According to HISS, near-interfacial V_O in an amorphous La<sub>2</sub>O<sub>3</sub>/SiO<sub>2</sub> bilayer, both layers amorphous (2.4 Å from interface 1 in a-La<sub>2</sub>O<sub>3</sub>, coordinated by 3 La) (remark: one site in one model; shallow levels aren't counted; a charge that is stable in HSE06 wasn't tried in r2SCAN; a lower structure may be missing; a broken-symmetry spin state) has an equilibrium trap charge state with E<sub>F</sub> at E<sub>v</sub> of a-La<sub>2</sub>O<sub>3</sub> of 2 e and a q at E<sub>F</sub> = E<sub>CBM</sub> of amorphous La<sub>2</sub>O<sub>3</sub> of -2 e.